When Ag2SiO3 in Pca21 is calculated with r2SCAN+rVV10, the compression modulus is 86 GPa. When CsNi2CoO6 in Cmcm is calculated with r2SCAN+U, the compression modulus is 73 GPa.